Simulation summary

a-InGaZnO (In:Ga:Zn = 2:3:1), O atom (neighbours Ga at 1.84 Å (which has 4 O), Ga at 1.85 Å (4 O), In at 2.25 Å (6 O); 2.57 Å from the defect) at interstitial H (charge -1; as H on metal; nearest metals Ga at 1.5 Å, Ga at 2.4 Å, Ga at 2.8 Å, Ga at 3.1 Å and Ga at 3.3 Å)
functional: LAK on r2SCAN geometries
remark: such values missed their lab check; a learned potential made the glass; usually not the lowest form at this charge; includes a lasting rearrangement of the glass
¹⁷O C_Q: 4.36 MHz
EFG tensor asymmetry: 0.56